Calculated properties

crystal, system, theory, remark, net Ru growth per cycle (200 °C) [atoms/nm²], net Ru growth per cycle (300 °C) [atoms/nm²]
"[RuCl2(CO)3]2 + O2 + H2 thermal ALD of Ru on an Ru(0001) substrate, reactants dosed in the order listed", "doses: 10 Pa for 2 s then 100 Pa for 10 s then 100 Pa for 10 s, with 5 s purges", a mean-field microkinetic model on RPBE//rev-vdW-DF2 (worse than guessing on published processes), "this model missed its lab check; the model has no sink for the precursor's carbon, so any that stays limits growth; self-limited growth", 0.45, 2.1